Y-Au-Bi compound Y3Au3Bi4 (space group I-43d, cubic) by r2SCAN shifted to the HSE06 gap + SOC -> direct optical absorption coefficient α at λ = 589 nm 69 per μm, η_max of an ideal 0.5 μm thick solar cell (direct transitions only) 15.4 %
Rb2NaInH6 (space group Fm-3m) by r2SCAN shifted to the HSE06 gap -> direct optical absorption coefficient α at λ = 589 nm 0.00 per μm, η_max of an ideal 0.5 μm thick solar cell (direct transitions only) 0.6 %
Ca3AsBr3 (space group Pm-3m, cubic) by r2SCAN+rVV10 shifted to the HSE06 gap -> direct optical absorption coefficient α at λ = 589 nm 0.00 per μm, η_max of an ideal 0.5 μm thick solar cell (direct transitions only) 12.4 %
γ-cuprous bromide by r2SCAN shifted to the HSE06 gap -> direct optical absorption coefficient α at λ = 589 nm 0.00 per μm, η_max of an ideal 0.5 μm thick solar cell (direct transitions only) 18.0 %
InCrF3 (space group P-1) by r2SCAN+U+rVV10 shifted to the HSE06 gap -> direct optical absorption coefficient α at λ = 589 nm 0.00 per μm, η_max of an ideal 0.5 μm thick solar cell (direct transitions only) 15.8 %
Cr4SnS8 (chromium tin sulfide) (space group F-43m, cubic) by r2SCAN shifted to the HSE06 gap -> direct optical absorption coefficient α at λ = 589 nm 15 per μm, η_max of an ideal 0.5 μm thick solar cell (direct transitions only) 25.7 %
WO3 (space group Pm-3m) by r2SCAN shifted to the HSE06 gap -> direct optical absorption coefficient α at λ = 589 nm 0.00 per μm, η_max of an ideal 0.5 μm thick solar cell (direct transitions only) 3.8 %
Rb4U3SnS12 (rubidium uranium tin sulfide) (space group Im-3m, cubic) by r2SCAN shifted to the HSE06 gap + SOC -> direct optical absorption coefficient α at λ = 589 nm 33 per μm, η_max of an ideal 0.5 μm thick solar cell (direct transitions only) 22.5 %
Rb2AgPBr6 (space group Fm-3m) by r2SCAN+rVV10 shifted to the HSE06 gap -> direct optical absorption coefficient α at λ = 589 nm 0.00 per μm, η_max of an ideal 0.5 μm thick solar cell (direct transitions only) 5.3 %
ZnV4S8 (zinc vanadium sulfide) (space group F-43m, cubic) by r2SCAN shifted to the HSE06 gap -> direct optical absorption coefficient α at λ = 589 nm 31 per μm, η_max of an ideal 0.5 μm thick solar cell (direct transitions only) 29.4 %
zincblende cobalt monoxide by r2SCAN+U shifted to the HSE06 gap -> direct optical absorption coefficient α at λ = 589 nm 0.00 per μm, η_max of an ideal 0.5 μm thick solar cell (direct transitions only) 4.7 %
Ba2InRuO6 (barium indium ruthenium oxide) (space group Fm-3m, cubic) by r2SCAN shifted to the HSE06 gap -> direct optical absorption coefficient α at λ = 589 nm 0.00 per μm, η_max of an ideal 0.5 μm thick solar cell (direct transitions only) 5.2 %